[WC] Ag₃Pt (space group P6₃/mmc, no. 194), starting from the P63/mmc structure: density of states within about 0.2 eV of the Fermi energy = 0.301 states/eV per atom
[LDA] F₆KRh (space group R-3, no. 148): density of states within about 0.2 eV of the Fermi energy = 0.800 states/eV per atom, near-E_F spin polarization = -99.64 %, largest on-site spin moment = 1.161 Bohr magnetons
[LDA] AuBa₂Ca (space group Pmmn, no. 59): density of states within about 0.2 eV of the Fermi energy = 1.171 states/eV per atom
[rev-vdW-DF2] NbS₆SnTi (space group P3m1, no. 156): density of states within about 0.2 eV of the Fermi energy = 0.331 states/eV per atom
[PBEsol] Re₃Se₂Te₄ (space group P-6m2, no. 187): density of states within about 0.2 eV of the Fermi energy = 0.836 states/eV per atom, near-E_F spin polarization = 30.56 %, largest on-site spin moment = 0.745 Bohr magnetons
[PBEsol] B₃Cr₂ (space group Cmcm, no. 63), under uniaxial strain of -0.5% in the [010] direction: density of states within about 0.2 eV of the Fermi energy = 0.637 states/eV per atom, strain energy = 0.394 meV atom⁻¹, stress along the uniaxial loading direction (positive for tension) = -2.810 GPa
[HSE06] Al₂CuIr (space group Cmme, no. 67), pressure: 3 GPa: density of states within about 0.2 eV of the Fermi energy = 0.048 states/eV per atom
[HSE06] Au8Ge (space group I4/mmm) (remark: doubtful): density of states within about 0.2 eV of the Fermi energy = 0.235 states/eV per atom
[r2SCAN+SOC] B₄Hf₃ (space group Immm, no. 71), pressure: 5 GPa: density of states within about 0.2 eV of the Fermi energy = 0.312 states/eV per atom
[AM05] Al₄CoNiPt₂ (space group P4mm, no. 99): density of states within about 0.2 eV of the Fermi energy = 0.516 states/eV per atom
[PBEsol] diamond cubic Sn: density of states within about 0.2 eV of the Fermi energy = 0.071 states/eV per atom
[HSE06] Ag₂Co₂Sn₃ (space group Amm2, no. 38): density of states within about 0.2 eV of the Fermi energy = 0.291 states/eV per atom, near-E_F spin polarization = 9.08 %, largest on-site spin moment = 1.907 Bohr magnetons
[r2SCAN] NiPtAgCuTi4 (space group Pmm2): density of states within about 0.2 eV of the Fermi energy = 0.935 states/eV per atom, near-E_F spin polarization = 4.24 %, largest on-site spin moment = 0.807 Bohr magnetons
[LDA] purple plague (Al₂Au) (space group Fm-3m, no. 225), shear strain of +4.5% between the [001] and [110] directions: density of states within about 0.2 eV of the Fermi energy = 0.306 states/eV per atom, Fermi velocity averaged over the Fermi surface = 10.47 10⁵ m/s
[PBEsol] W9Cu (space group Cmmm): density of states within about 0.2 eV of the Fermi energy = 0.485 states/eV per atom
[SG4] LaPdSi2 (space group Cmcm): density of states within about 0.2 eV of the Fermi energy = 0.413 states/eV per atom
[v2-sregTM] BaIn₄IrRh₂ (space group R-3m, no. 166): density of states within about 0.2 eV of the Fermi energy = 0.530 states/eV per atom
[HSE06] OPRuY (space group P4/nmm, no. 129), biaxially strained by +0.5% in the (001) plane: density of states within about 0.2 eV of the Fermi energy = 0.230 states/eV per atom
[r2SCAN] Sc2Ti3N4 (space group P-3m1), +2% biaxial strain in the (0001) plane, other dimensions held: density of states within about 0.2 eV of the Fermi energy = 0.419 states/eV per atom, strain energy = 14.00 meV atom⁻¹, ⟨σ_∥⟩ (tension positive) = 10.03 GPa
[r2SCAN+rVV10] MoGeO2 (space group P3m1), on the lattice of MoSnO2: density of states within about 0.2 eV of the Fermi energy = 0.431 states/eV per atom, Fermi velocity averaged over the Fermi surface = 4.964 10⁵ m/s
[WC] Nb₂ScTa₆ (space group P-3m1, no. 164) (remark: doubtful): density of states within about 0.2 eV of the Fermi energy = 1.245 states/eV per atom
[BLYP] Ag₃In (space group I4/mmm, no. 139), under uniaxial strain of +1.6% in the [001] direction: density of states within about 0.2 eV of the Fermi energy = 0.311 states/eV per atom, Fermi velocity averaged over the Fermi surface = 11.66 10⁵ m/s, strain energy = 0.354 meV atom⁻¹, stress along the uniaxial loading direction (positive for tension) = 0.269 GPa
[LDA] In₃Se (space group I4/mmm, no. 139): density of states within about 0.2 eV of the Fermi energy = 0.337 states/eV per atom
[r2SCAN] AsAuMg (space group P6₃/mmc, no. 194), constrained to the MgAuP lattice: density of states within about 0.2 eV of the Fermi energy = 0.174 states/eV per atom